{"compound": "a-InZnO (In:Zn = 1:2)", "system": "O atom (bonded to 2 In and 1 Zn; to 2 In and 2 Zn without the defect; 2.88 Å from the defect) at an O vacancy with one H 2.9 Å away (charge -1; as H on metal; the missing O was bonded to 1 In and 3 Zn; the metals nearest to the vacant site are Zn at 1.5 Å, Zn at 1.6 Å, Zn at 1.9 Å, In at 2.7 Å and In at 2.9 Å)", "method": "HSE06 on r2SCAN geometries", "remark": "such values missed their lab check; a learned potential made the glass; metals trap two of the electrons, and in HSE06 such forms are almost never as stable as charge +1", "C_Q(¹⁷O) [MHz]": 4.08}
{"compound": "amorphous indium gallium zinc oxide with an atomic ratio of In:Ga:Zn = 4:1:1", "system": "O atom (bonded to 3 In and 1 Zn at 2.01 to 2.20 Å), defect-free, quenched sample 5", "method": "r2SCAN", "remark": "such values missed their lab check; a learned potential made the glass; the sign means little, as η is near 1", "C_Q(¹⁷O) [MHz]": -1.77, "electric field gradient asymmetry parameter": 0.98}
{"compound": "gas-phase ligand exchange Sc(N(CH3)2)3 + Zn(C2H5)2 → Sc(N(CH3)2)2(C2H5) + Zn(N(CH3)2)(C2H5)", "method": "ωB97X-D3(BJ)", "r(Sc–C) for the bond formed in the first product [Å]": 2.19, "Mayer bond order of the first product's new scandium–carbon bond": 0.91, "Hirshfeld charge of Sc in the first product [e]": 0.61, "Zn-N bond length in the second product (bond formed by the reaction) [Å]": 1.82, "Mayer bond order of the second product's new zinc–nitrogen bond": 0.98, "Hirshfeld atomic charge of Zn in the second reaction product [e]": 0.50}
{"compound": "BN", "space_group": "F-43m", "system": "Nb on B's site", "method": "r2SCAN with HSE06 band edges", "no-phonon line energy for hole trapping by the defect in charge state 0 [eV]": 3.53, "lattice reorganization energy λ (h⁺ capture, initial q = 0) [eV]": 0.45, "⟨ħω⟩ (h⁺ capture, initial q = 0) [meV]": 130, "lower-bound estimate of the Huang–Rhys parameter S for hole trapping in charge state 0": 3.4, "ΔEb (classical, nonradiative hole capture, q = 0) [eV]": 5.28, "FWHM at 300 K of the luminescence from hole capture by a centre of charge 0 [eV]": 0.57}